At the DFT-r2SCAN level, LaZnAl (Imm2) (ε<sub>biax</sub> = -1% in the (001) plane) shows a density of states N(E) averaged over approximately E<sub>F</sub> ± 0.2 eV of 0.470 states/eV per atom, an E(ε) − E(0) of 1.847 meV per atom and an average in-plane stress (tensile positive) of -1.215 GPa. At the HSE12 level, MgCuZn<sub>2</sub> (I4/mmm) shows a density of states N(E) averaged over approximately E<sub>F</sub> ± 0.2 eV of 0.196 states/eV per atom and an average electron speed at the Fermi level of 13.34 10⁵ m/s. At the DFT (LDA) level, ReFe<sub>2</sub>In (Fm-3m) shows a density of states N(E) averaged over approximately E<sub>F</sub> ± 0.2 eV of 1.138 states/eV per atom, an average electron speed at the Fermi level of 1.968 10⁵ m/s, a near-E<sub>F</sub> spin polarization of 59.10 %, a modulus of rigidity (Hill average) of 36.09 GPa, an E<sub>VRH</sub> of 103.4 GPa and a single-crystal elastic constant C11 of 268.5 GPa. According to DFT-PBEsol, V<sub>5</sub>Ge (Cmmm) (fixed Nb<sub>5</sub>Ge cell) has a density of states N(E) averaged over approximately E<sub>F</sub> ± 0.2 eV of 1.249 states/eV per atom, a free-carrier plasma energy averaged over all directions of 2.438 eV and a mean ρ<sub>0</sub> × λ over crystal directions of 17.73 10⁻¹⁶ Ω m². According to DFT-r2SCAN, CaY<sub>3</sub> (Pmm2) has a density of states N(E) averaged over approximately E<sub>F</sub> ± 0.2 eV of 1.970 states/eV per atom, an average electron speed at the Fermi level of 2.086 10⁵ m/s, a free-carrier plasma energy averaged over all directions of 2.950 eV, a mean ρ<sub>0</sub> × λ over crystal directions of 13.83 10⁻¹⁶ Ω m² and a total energy with respect to the P-6m2 structure of 51.05 meV per atom. According to DFT-r2SCAN, A15 Nb<sub>3</sub>Rh ([110] axis strained uniaxially by -0.5%) has a density of states N(E) averaged over approximately E<sub>F</sub> ± 0.2 eV of 0.660 states/eV per atom, an E(ε) − E(0) of 0.289 meV per atom and a stress along the uniaxial loading direction (positive for tension) of -1.077 GPa. According to WC, LaAuAl (P-62m) has a density of states N(E) averaged over approximately E<sub>F</sub> ± 0.2 eV of 0.497 states/eV per atom. At the MS1 level, PdPt<sub>2</sub>As<sub>2</sub> (R-3m) (fixed PdPt<sub>2</sub>Sb<sub>2</sub> cell) shows a density of states N(E) averaged over approximately E<sub>F</sub> ± 0.2 eV of 0.415 states/eV per atom. According to TPSS, Rh<sub>3</sub>PtGa<sub>2</sub> (P2/m) (ε<sub>biax</sub> = +3% in the (001) plane) has a density of states N(E) averaged over approximately E<sub>F</sub> ± 0.2 eV of 0.734 states/eV per atom. At the DFT-HSE06 level, Re2SSeTe2 (R3m, No. 160) shows a density of states N(E) averaged over approximately E<sub>F</sub> ± 0.2 eV of 0.380 states/eV per atom, a near-E<sub>F</sub> spin polarization of 92.54 % and a max. atomic spin moment m<sub>s</sub> of 0.954 Bohr magnetons. At the DFT (LDA) level, ZrTe<sub>2</sub> (R-3m) ([11-20] axis strained uniaxially by +1.2%) shows a density of states N(E) averaged over approximately E<sub>F</sub> ± 0.2 eV of 0.292 states/eV per atom and an average electron speed at the Fermi level of 4.575 10⁵ m/s. At the WC level, SrCu (R-3m) ([0001] axis strained uniaxially by -3%) shows a density of states N(E) averaged over approximately E<sub>F</sub> ± 0.2 eV of 0.566 states/eV per atom and an average electron speed at the Fermi level of 4.822 10⁵ m/s.